| crystal | space group | case | method | remark | result |
|---|---|---|---|---|---|
| hydrogen-terminated Si-face 4H-SiC(0001) surface (one H on each surface Si) | - | band of the bend of SiH bonded to three C (10 modes per cell) at the reacting site before the step Si-H* + Hf(NMe2)4 → Si-Hf(NMe2)3* + HNMe2, simulation cell of 1.0 nm² | PBEsol | not checked against measurements | integrated IR absorption intensity per cell, polarised along the surface normal 0.0 km/mol |
| the reaction Ni(CH2CHCH2)(Cp)* → Ni(cyclo[CCHCHCHCH])(CH2CHCH2)* + H* on Ni/Si-terminated NiSi(111) precovered with 3.5 CH3 per nm² | - | 1.16 nm² cell | harmonic transition-state theory on optB88-vdW//rev-vdW-DF2 | the same calculation in rev-vdW-DF2 missed its lab check on clean surfaces' barriers; the layer rearranges into a higher form than its reference, and a lower one may exist; the barrier may be far too high, as the path may not begin at the reactant's lowest pose; may be too fast, as any rise to the separated fragments isn't counted | log10 of the forward rate coefficient in s⁻¹ at 200 °C 1.2; log10 of the forward rate coefficient in s⁻¹ at 300 °C 3.3; log10 of the forward rate coefficient in s⁻¹ at 400 °C 4.7 |
| MoO₂Br₂* on Si-terminated Mo₃Si(110) precovered with 8.9 Si*/nm² | - | A = 1.35 nm² | r²SCAN+rVV10//rev-vdW-DF2 | the same calculation in rev-vdW-DF2 missed its lab check on clean surfaces | adsorption energy ΔE_ads (exothermic negative) -3.10 eV |
| titanium monosilicide (TiSi) | Pnma | tantalum diffusion by exchange with a vacancy, on the Ti site, paired with a V_Ti, axes b < c < a | PBEsol on r²SCAN geometries | the same calculation in r2SCAN missed its lab check | diffusion activation energy at constant vacancy concentration 3.89 eV |
| cubic SrTiO₃ (Pm-3m) with a 4.17% Cl fraction on the O sublattice (2.1×10²¹ cm⁻³) | - | neutral dopants in a periodic supercell, undoped r2SCAN lattice parameters, without SOC | HSE06 on r²SCAN geometries | not checked against measurements; forms that distort the whole host were lower | ΔE_C on doping, lowest sublevel of the split edge -0.094 eV; spectral weight of the lowest level formed by splitting of the conduction band edge E_c 53 %; shift of the second-lowest split CBM level upon doping 0.110 eV; unfolding weight of the second CBM sublevel in order of increasing energy 33 %; doping-induced shift of the third-lowest sublevel of the split conduction band edge 0.203 eV; SW of the third-lowest conduction-band-edge sublevel 11 % |
| CCHCHCHCCHCHC(ads) → CCHCHCCCHCHC(ads) + H(ads) on the Pt(111) surface | - | - | harmonic transition-state theory on RPBE//rev-vdW-DF2 | - | log10 of the forward rate coefficient in s⁻¹ at 200 °C 9.5; log10 of the forward rate coefficient in s⁻¹ at 300 °C 10.2; log10 of the forward rate coefficient in s⁻¹ at 400 °C 10.7; log10 of the site-normalized backward rate constant in s⁻¹ at unit coverages, 300 °C 6.5 |
| polar orthorhombic (Pca21) Hf0.5Zr0.5O2 with Ga on 12.5% of the cation sites and compensating vacancies on 3.12% of the O sites | - | clamped to the polar phase's (001) plane at -2% biaxial strain, in its own lowest orientation, one quasi-random Hf14Zr14Ga4O62 cell | r²SCAN+rVV10 | - | mean atomic charge of Ga from Bader analysis 2.00 e; mean atomic charge of Hf from Bader analysis 2.72 e; mean atomic charge of Zr from Bader analysis 2.68 e; mean atomic charge of O from Bader analysis -1.35 e |
| NiSi2 | Fm-3m | dissolved Au, rich limits set by the pure elements or spontaneous vacancies, ignoring other compounds | optB86b-vdW on r²SCAN geometries | the same calculation in r2SCAN missed its lab check | equilibrium E_a for Si-vacancy-assisted diffusion from the ground-state site, Ni-rich 1.52 eV; equilibrium activation energy for diffusion by the Si vacancy mechanism, relative to its most stable site (Si-rich limit) 2.01 eV |
| the reaction SiFI2* → SiFI* + I* on Si/Ti-terminated C54-TiSi2(131) (axes a < b < c) | - | - | rev-vdW-DF2 | this method missed its lab check | activation energy from the adsorbed reactant 0.05 eV |
| gaseous SH(NEt2) | - | name: (diethylamido)hydridosulfur | binary-encounter-Bethe (BEB) theory on Hartree-Fock orbitals with an ωB97M-V threshold | not checked against measurements | total ionisation cross section σ_ion for 10 eV electrons 0.205 Å² |
| a-Zn₂SiO₄ | - | reaction Zn-O + CH3OH → Zn-OCH3 + H-O of one molecule with one Zn-O bond, one typical site: 1.97 Å bond, attacked Zn with 4 O neighbors, leaving O with 1 Si and 2 Zn neighbors, angles to the bond 117° and 130° | r²SCAN+rVV10 | a learned potential made the glass; other bonds change too; includes a lasting rearrangement of the glass | zero-point contribution to the precursor-state energy (referenced to the gas-phase molecule and pristine glass) 0.10 eV; ZPE(products) − ZPE(free reactant molecule) − ZPE(empty glass) 0.08 eV |
| amorphous GaZnO_x (Ga/Zn = 1/5) | - | Zn atom (neighbours O at 1.94, 1.94, 2.06, 2.14 and 2.35 Å; nearest metal Zn at 2.95 Å; 2.51 Å from the defect) at interstitial H (charge +1; as a hydroxyl; nearest metals Zn at 2.4 Å, Zn at 2.4 Å, Zn at 2.5 Å, Zn at 2.6 Å and Zn at 2.8 Å) | LAK ΔSCF on r²SCAN geometries | not checked against measurements; a learned potential made the glass; includes a lasting rearrangement of the glass; without the cell's charged background, about 0.2 eV higher per unit of positive charge | Zn 2p core-level binding energy shift relative to the Zn average in the defect-free film -0.42 eV |
| BAs (F-43m) with Ge on 3.12% of the As sites (1.1×10²¹ cm⁻³) | - | periodic array of neutral dopants, at the undoped r2SCAN lattice, no spin-orbit coupling | LAK on r²SCAN geometries | the same calculation in HSE06 missed its lab check | conductivity effective mass of the undoped host with the same number of holes in the rigid-band model 0.357 m_0; unscreened plasma energy of the undoped host in the rigid-band approximation at the same hole concentration 2.10 eV |
| aqueous oxidation of the Si-Si bond of SiH(OSiH3)2-SiH3 (a cluster model of silicon's native oxide) by peracetic acid with HF | - | multi-step oxidation pathway, 3 extra explicit waters, 1 mol L⁻¹ pre-associated etchant | ωB97M-V/SMD//B3LYP-D4 | this method missed its lab check | electronic energy ΔE of the prereaction complex referenced to the free reactants -31.4 kJ/mol; ΔE_elec of TS1 (Si–O formation, 3 H transfers) vs. separated reactants 5.5 kJ/mol; electronic energy of INT (adduct) relative to infinitely separated reactants 0.4 kJ/mol; SCF energy of TS2 relative to the separated reactants, Si-O bond making, Si-Si and O-O bond rupture with H transfer 29.8 kJ/mol; electronic energy of the exit-channel complex relative to the separated-reactant asymptote -596.1 kJ/mol |
| rearranged amorphous Si₃N₄ with F and NH | - | one impact of a neutral 15 eV Ar atom, θ_i = 0°, b = 1.77 Å from H at +0.7 Å and 1.30 Å from N at 0 Å relative to the top, T_slab = 0 K, depth positive below the host's top atom and negative above | r²SCAN molecular dynamics | one trajectory, not a mean; a learned potential made the glass | increase in potential energy at t = 1.3 fs -0.01 eV; increase in potential energy at t = 8.8 fs 0.15 eV; increase in potential energy at t = 16.3 fs 1.09 eV; increase in potential energy at t = 25.3 fs 4.03 eV; increase in potential energy at t = 35.8 fs 6.58 eV; increase in potential energy at t = 40.3 fs 7.90 eV |
| monoclinic HfO2 | P21/c | Mg on Hf's site next to Ta on Hf's site, charge -2, spin 1/2, about C1 symmetry, nucleus: O with 3 Hf at 2.11 to 2.26 Å and 1 Ta at 2.21 Å, 2.21 Å from the atom with the most spin | HSE06 | - | oxygen-17 hyperfine interaction tensor eigenvalue closest to zero 3.62 MHz; oxygen-17 hyperfine interaction tensor eigenvalue with the middle absolute value 5.50 MHz; ¹⁷O HFC principal value A_ii (greatest in magnitude) -7.63 MHz; core-polarisation term of the isotropic ¹⁷O HFCC 1.71 MHz |
| bare Ge(100), with buckled dimers (p(2×2)) | - | reacted HI (split into I (on Ge) and H (on Ge)), coverage 0.78 per nm² | r²SCAN on r²SCAN+rVV10 geometries | other products may be lower | adsorption-induced vacuum level shift ΔE_vac (relative to the surface without adsorbate) 0.22 eV |
| molybdenite (moly disulfide) | P6₃/mmc | selenium–titanium defect pair (Se_S–Ti_Mo), 2H polytype, at the measured lattice, charge -2, atom: Ti with 5 S at 2.40 Å and 1 Se at 2.52 Å, part of the defect | PBEsol ΔSCF on r²SCAN geometries | such values missed their lab check, which had only other elements | ΔE_B(Ti 2p) relative to Ti_Mo (q = -2) -0.03 eV |
| first transition state in the aqueous oxidation of the Ge-Ge bond of Ge(OH)2-Ge on an edge of a ten-atom cage cut from germanium and capped with H, as on a (100) face (a cluster model of germanium) by peracetic acid | - | 3 further explicit waters, etchant at 1 mol/L, multistep oxidation; at this point: Ge-O forms and 2 H transfers | B3LYP-D4/C-PCM | - | germanium–germanium separation along the bond to the leaving group 2.461 Å; magnitude of the imaginary wavenumber 753 cm^-1; interatomic distance r(Ge-O) for the developing bond 2.436 Å; angle θ between the incipient bond and the bond to the leaving group (LG) 79 ° |
| ZnTe | F-43m | vacancy of Te, net spin 1 μB at charge +1 and 0 μB at charge 0 | DD-r²SCAN | one charge is never the lowest (negative U); one vibration describes it poorly; such values missed their lab check | energy of the effective phonon mode at charge +1, 1D configuration coordinate for the +1/0 transition 8 meV; mean number of phonons emitted (Huang–Rhys factor) on relaxing in charge state 0 from the charge +1 geometry 68; energy of the effective phonon mode at charge 0, 1D configuration coordinate for the +1/0 transition 20 meV; 0 K emission peak width (FWHM) for capture of a CBM electron by the +1 charge state 0.12 eV |
| amorphous 2:1:3 indium-gallium-zinc oxide | - | Ga atom (bonded to 4 O; 3.99 Å from the defect) at an O vacancy (charge +2; the missing O was bonded to 3 In and 1 Zn; nearest metals Zn at 2.1 Å, In at 2.2 Å, In at 2.4 Å, In at 2.6 Å and In at 3.5 Å) | r2SCAN | such values missed their lab check; a learned potential made the glass; includes a lasting rearrangement of the glass | ⁷¹Ga quadrupolar coupling constant C_Q 27.4 MHz; asymmetry parameter η of the electric field gradient tensor 0.80 |
| TiO₂(110) (rutile, clean surface) | - | C atom (in C3H9Si; bonded to 3 H and Si; C-Si 1.86 Å; one of 2 alike) of reacted SiMe3Cl (split into C3H9Si (on O) and Cl (on Ti)), adsorption density 0.87 nm⁻² | HSE06 ΔSCF on r²SCAN+rVV10 geometries | its lab check passed, but had no case like this; other products may be lower | E_B(C 1s) (adsorbate-free surface E_vac = 0, calibrated to one experimental line) 289.18 eV |
| elementary step CH₃(ads) → CH₂(ads) + H(ads) on CoAl(110) terminated by both Al and Co, at CH₃ precoverage of 7.7 nm⁻² | - | A = 0.91 nm² | harmonic transition-state theory on optB88-vdW//rev-vdW-DF2 | the same calculation in rev-vdW-DF2 missed its lab check on clean surfaces' barriers; the program warned about an electronic state | log10 of the forward rate coefficient in s⁻¹ at 200 °C 8.2; log10 of the forward rate coefficient in s⁻¹ at 300 °C 9.1; log10 of the forward rate coefficient in s⁻¹ at 400 °C 9.7 |
| diffusion of the interstitial H along the coherent interface of C54 TiSi2(001) with O-terminated α-quartz SiO2(0001) | - | 1:1 surface cell match, 0.1° rotation, SiO₂ strained by -2.9% and -3.4%, a < b < c setting | r2SCAN | this method missed its lab check; an idealized interface | migration activation energy E_a,m parallel to [110] 0.76 eV; migration activation energy in-plane, at right angles to [110] 0.76 eV; migration barrier along the easiest direction, referenced to bulk 0.37 eV; migration barrier in the easiest direction minus the bulk's, plus the segregation energy -0.21 eV |